zinc-blende indium phosphide (space group F-43m) / WC / calculated energy band gap: 0.46 eV [expt.: band gap = 1.42 eV (zincblende, 0 K)]
cubic HfRu2Ge (space group Fm-3m) / HSE / calculated energy band gap: 0.52 eV
Rh7Co2 (space group P-31m), (0001) surface, 12.8 Å film / r2SCAN+rVV10 (remark: not the ground state) / calculated energy band gap: 0.00 eV
rhombohedral Ba2PbSc4O9 (space group R-3m) / r²SCAN / calculated energy band gap: 3.41 eV
rhombohedral ordered Mg0.2Cd0.8Se0.4Te0.6 (space group R3m), (11-20) slab, 4.5 Å film / HSE / calculated energy band gap: 2.88 eV
Sc3Ir2Ga4, slab cut parallel to the (001) plane, about 14 Å thick (on the ordered crystal's own axes), with Pb for the outermost Ga / rev-vdW-DF2 / calculated energy band gap: 0.00 eV
monoclinic Sr4Al2Ge2BiAs (space group Pm) / HSE / calculated energy band gap: 0.00 eV
WPd4, slab cut parallel to the (001) plane, about 8 Å thick, with Ni for the outermost Pd / HSE / calculated energy band gap: 0.00 eV
tetragonal TiCu4 (space group I4/m) / HSE / calculated energy band gap: 0.00 eV
tetragonal Cu2TlAlS4 (space group I-4) / HSE / calculated energy band gap: 1.36 eV
trigonal ordered Ba0.5Ca0.5CuSi (space group P-3m1), (11-20) slab, 6.1 Å film / r²SCAN / calculated energy band gap: 0.00 eV
Mg2TaN3, slab cut parallel to the (100) plane, about 10 Å thick ({11-20} on the underlying hexagonal axes), with Zn for the outermost Mg / vdW-DF / calculated energy band gap: 2.50 eV